DFT results

compound; space group; system; method; remark; result; measured
TlMgScI2Br4; C2; -; DFT (PBEsol); without LO-TO splitting; ω_max(Γ) 269 cm⁻¹; -
AlB2-type MnB₂; -; +3.38% shear strain between [0001] and [11-20]; DFT (r2SCAN); -; total magnetic moment per atom 0.0 Bohr magnetons per atom; unstrained MnB2 (P6/mmm): saturation moment per atom 0.19 μB (per Mn atom, corrected for Mn3B4 impurity)